First-principles data

With DFT-r2SCAN, we obtain for Ca2PbGeN4 in #31 a crystal density of 5.44 g cm⁻³, a ΔE vs. competing phases of 250 meV atom⁻¹ and an atomization energy per atom of 4.15 eV atom⁻¹.

With an independent-particle absorption spectrum (r2SCAN+rVV10, shifted to G0W0's gap), we obtain for Ba2ZnSb2 in #72 a zero-frequency birefringence at the independent-particle level of 0.225, a spread of the absorption onset energy E_onset between polarisations of 0.17 eV, a zero-frequency IPA refractive index n(0) of 3.14, a high-frequency dielectric constant ε_∞ in the independent-particle approximation of 9.87 and a calculated energy of the absorption threshold above the fundamental gap of 0.29 eV.

Calculations on Na2Sn(BO3)2 in #148 with a photodiode's simulation (drift-diffusion, with HSE06's gap and AMSET on r2SCAN's bands) yield a bandwidth-efficiency product (BEP) of 0.00 GHz and a quantum efficiency η at λ = 213 nm of 0.00 %.

Calculations on γ-lithium metaborate (temperature: 300, mass of: Li, mass: 23.0) with Boltzmann equation in r2SCAN, with Li's mass set to 23 yield a wave-like tunneling fraction of the lattice thermal conductivity at 300 K from the Boltzmann transport equation in r2SCAN with the mass of one element altered of 2.61 %, a relative weight of four-phonon processes in the scattering of heat-conducting phonons at 300 K after changing the mass of one atomic species (r2SCAN Boltzmann transport) of 4.7 %, a phonon mean free path at 50% cumulative lattice thermal conductivity at 300 K (BTE, r2SCAN, one element's mass changed) of 73.5 nm, a κ_L along a at 300 K (BTE, r2SCAN, one element's mass modified) of 17.80 W/m·K, a phonon thermal conductivity along the b axis at T = 300 K from r²SCAN Boltzmann transport calculations with the mass of one atomic species modified of 17.80 W/m·K and a lattice thermal conductivity along the c axis at 300 K (BTE, r2SCAN, one element's mass modified) of 22.22 W/m·K.